Computed values

According to PET-MAD-S 1.6 (machine-learned potential), MgAu2ZnAl (P3m1) has a bulk modulus of 94 GPa. At the PBEsol level, NiPt2Pd (P4/mmm) shows a bulk modulus of 245 GPa. According to PBEsol, monoclinic Ga4BAs3Sb2 (#8) has a bulk modulus of 70 GPa. At the AM05 level, tetragonal Sn3CuBa (#107) shows a bulk modulus of 54 GPa. According to PET-OMat-S (machine-learned potential), orthorhombic SnNi4La (#65) has a bulk modulus of 120 GPa. At the PBEsol level, rhombohedral Sn2AgSb (#166) shows a bulk modulus of 62 GPa. At the PET-MAD-S 1.6 (machine-learned potential) level, orthorhombic Al3InP3Sb (#25) shows a bulk modulus of 67 GPa. According to PBEsol, Sc2SeP (R3m) has a bulk modulus of 95 GPa. At the PBEsol level, tetragonal AlInZnTe4 (#82) shows a bulk modulus of 31 GPa. At the PBEsol level, Cu3SbTe4 (I-42m) shows a bulk modulus of 58 GPa. According to Stillinger-Weber (force field), monoclinic HgZn3S3Se (#6) has a bulk modulus of 75 GPa. According to PBEsol, LaNiAl2 (Cmcm) has a bulk modulus of 83 GPa. According to SevenNet-0 (machine-learned potential), orthorhombic GaIr2Y2 (#71) has a bulk modulus of 126 GPa. At the SevenNet-0 (machine-learned potential) level, hexagonal SnAuBa (#187) shows a bulk modulus of 42 GPa. At the PET-OMAD-S (machine-learned potential) level, rhombohedral CaLi2Na2P2 (#166) shows a bulk modulus of 36 GPa. According to SevenNet-l3i5 (machine-learned potential), tetragonal AuCuCa2N (#123) has a bulk modulus of 59 GPa. According to HSE06, orthorhombic Zn3MgNa2K2P4 (#42) has a bulk modulus of 30 GPa. At the PET-OMat-S+D3(BJ) (machine-learned potential) level, orthorhombic VNO2F6 (#65) shows a bulk modulus of 19 GPa. At the MACE-MPA-0 (machine-learned potential) level, tetragonal AgPtTi2 (#123) shows a bulk modulus of 149 GPa. According to rVV10, monoclinic MoSnS4 (#8) has a bulk modulus of 36 GPa. At the PBEsol level, Mg2HgZnTe3S (Cm) shows a bulk modulus of 44 GPa. At the PBEsol level, tetragonal Al4Ta2Ti (#139) shows a bulk modulus of 138 GPa. According to SevenNet-0 (machine-learned potential), trigonal TaHfSi2C4 (#156) has a bulk modulus of 218 GPa. At the PBEsol level, Ti3VNiZn (Imm2) shows a bulk modulus of 147 GPa. At the PET-OMAD-S (machine-learned potential) level, cubic InScPbCa (#216) shows a bulk modulus of 48 GPa. At the MACE-MPA-0 (machine-learned potential) level, Hf3ZrB2S2 (P3m1) shows a bulk modulus of 160 GPa. According to PBEsol, tetragonal Ir2LaBaGe2 (#99) has a bulk modulus of 52 GPa. According to MACE-MPA-0 (machine-learned potential), rhombohedral Cu4MgS3Te2 (#160) has a bulk modulus of 56 GPa. At the PBEsol level, orthorhombic InCr2B2 (#65) shows a bulk modulus of 197 GPa. According to PBEsol, orthorhombic Zn3Ru2CuTi6 (#65) has a bulk modulus of 156 GPa. At the PBEsol level, RbBeAs (P-6m2) shows a bulk modulus of 41 GPa. At the PBEsol level, monoclinic Ga3CuIn2O6 (#12) shows a bulk modulus of 144 GPa.